Compound	Space group	Case	Method	Calculated Eg [eV]	experiment
Cd2PAt	I-42d	-	rev-vdW-DF2	0.58	-
Ca3Mg3Ag5Au	Cm	-	HSE06	0.00	-
rutile titanium(IV) oxide	P42/mnm	+5.4% [110]/[001] shear strain	HSE06	3.36	unstrained TiO2 (rutile, P42/mnm): band gap 3.03 eV (bulk)
ordered CdS0.2Se0.2Te0.6	R3m	uniaxial [0001] strain of +1.6%	DD-r2SCANH	1.22	-
VCr2Co6Al3	Immm	-	GGA-PBEsol	0.00	-
Nb4Co3Ir	I4/mmm	-	HSE06	0.00	-
KLiCdO2	P3m1	-	HSE06	2.71	-
InGa6As5Sb2	Imm2	at 1.5 GPa	HSEsol	0.58	-